Computed values

[RPBE//rev-vdW-DF2] reaction Rh(MeCp)(chd)* → Rh(cyclo[CH2CHCHCHCHCH])(MeCp)* + H* on Rh(111) precovered with 7.6 CO per nm², 1.57 nm² cell, chd: 1,3-cyclohexadiene (remark: the barrier may be too high, as the path starts above the reactants' lowest state): transition-state energy relative to that on the clean surface, both referenced to the gas phase = -0.10 eV
[rev-vdW-DF2] reaction Ru(dmbd)(CO)3* → Ru(dmbd)(CO)2* + CO* on Ru(10-15) precovered with 5.9 O per nm², 1.69 nm² cell, dmbd: 2,3-dimethylbutadiene (remark: this method missed its lab check on clean surfaces' barriers; the search may have missed a lower arrangement of the layer; the clean surface was searched harder than the layer; it binds differently on the clean surface): transition-state energy relative to that on the clean surface, both referenced to the gas phase = 1.69 eV
[RPBE//rev-vdW-DF2] elementary step HI_ad → H_ad + I_ad on the Mo(110) surface in the presence of 2.9 coadsorbed (CH3)3CN per nm², simulation cell of 1.75 nm² in the surface plane (remark: the clean surface was searched harder than the layer; the saddle is mainly another motion than the bond's breaking; the clean surface's cell may differ in width; the clean surface's value is doubtful): transition-state energy relative to that on the clean surface, both referenced to the gas phase = 0.79 eV
[optB88-vdW//rev-vdW-DF2] reaction Ir(hfac)(CO)2* + O* → Ir(CF3C(O)CC(CF3)O)(CO)2* + OH* on Ir(211) precovered with 5.5 O per nm², 1.82 nm² cell, hfac: hexafluoroacetylacetonate (remark: the same calculation in rev-vdW-DF2 missed its lab check on clean surfaces' barriers; the layer rearranges into a higher form than its reference, and a lower one may exist; the search may have missed a lower arrangement of the layer; the clean surface's cell may differ in width): transition-state energy relative to that on the clean surface, both referenced to the gas phase = 2.17 eV